tetragonal Sr2AlSi2 (I4/mmm), wavelength: 555, thickness: 10; GGA-PBEsol; lowest plasma energy ħω_p over all polarisations 3.09 eV; ratio of the second-largest to the largest principal plasma energy 0.45; reflectivity at 555 nm 53 %; plasmonic figure of merit −ε′/ε″ at 555 nm 0.46; CIE L* 78; redness (a*) 1
cubic MgPtPb (F-43m); r²SCAN; lowest plasma energy ħω_p over all polarisations 6.73 eV; α_sol (flat surface) 31 %; plasmonic figure of merit −ε′/ε″ at 633 nm 1.91; reflectivity at 633 nm 79 %; daylight transmittance at a film thickness of 10 nm 57 %
hexagonal LuPt2Si (P63/mmc), wavelength: 633, thickness: 10; GGA-PBEsol; lowest plasma energy ħω_p over all polarisations 2.66 eV; ratio of the second-largest to the largest principal plasma energy 1; reflectivity at 633 nm 51 %; plasmonic figure of merit −ε′/ε″ at 633 nm 0.24; CIE L* 71; redness (a*) 8
MgPdAs (F-43m); r²SCAN; lowest plasma energy ħω_p over all polarisations 5.93 eV; α_sol (flat surface) 40 %; plasmonic figure of merit −ε′/ε″ at 633 nm 1.47; reflectivity at 633 nm 62 %; daylight transmittance at a film thickness of 10 nm 78 %; absolute reflectance anisotropy between polarizations at 633 nm 0 points
cubic Li7Zn5Ge3 (P-43m), wavelength: 633, thickness: 10; GGA-PBEsol; lowest plasma energy ħω_p over all polarisations 4.85 eV; ratio of the second-largest to the largest principal plasma energy 1; reflectivity at 633 nm 28 %; plasmonic figure of merit −ε′/ε″ at 633 nm 0.00; CIE L* 62; redness (a*) 1
C15 Laves phase BaRh2, wavelength: 633, thickness: 10; GGA-PBEsol; lowest plasma energy ħω_p over all polarisations 3.77 eV; reflectivity at 633 nm 64 %; plasmonic figure of merit −ε′/ε″ at 633 nm 0.38; CIE L* 80; redness (a*) -1; CIE b* 16
rhombohedral Ag4TeS7 (R3); r²SCAN; lowest plasma energy ħω_p over all polarisations 4.03 eV; α_sol (flat surface) 55 %; daylight transmittance at a film thickness of 200 nm 7 %
Ruddlesden-Popper Sr2MoO4; r²SCAN; lowest plasma energy ħω_p over all polarisations 0.20 eV; α_sol (flat surface) 66 %; plasmonic figure of merit −ε′/ε″ at 633 nm 0.00; reflectivity at 633 nm 26 %; daylight transmittance at a film thickness of 10 nm 80 %; absolute reflectance anisotropy between polarizations at 633 nm 43 points